Q: What does optB88-vdW give for a substitutional Nb impurity at the Ta site in C2SiTa (No. 115) (1 in 8)?
A: The electronic DOS in a window of about ±0.4 eV centered on the Fermi energy is 0.284 states/eV per atom.

Task: estimate the r2SCAN result for a substitutional Ga impurity at the Pb site (next to 3 S and 3 Te) in Pb7S2Te5 (No. 2) (1 in 14) (remark: doubtful: the cells may differ in a second way, such as a distortion that only some of them made, so their differences needn't come from the stated change).
Answer: unit-cell parameter a 4.510 Å, unit cell dimension b 10.10 Å, unit cell dimension c 10.97 Å and relative change in mean atomic volume 0.187 %